When the gas-phase TS for protolytic formation of TiF2I2 from TiFI3 and HF with release of HI (singlet path) is calculated with ωB97X-D3(BJ), the bond-breaking Ti···I distance is 2.90 Å, the breaking-bond Ti-I MBO is 0.58, the bond-breaking H···F distance is 1.23 Å, the breaking-bond H-F MBO is 0.34, the bond-forming Ti···F distance is 1.95 Å and the MBO of the forming Ti–F bond is 0.56.